At the HSE06 hybrid DFT level, FeRh2In [P4/mmm] shows a magnetic moment of 1.28 μB/atom.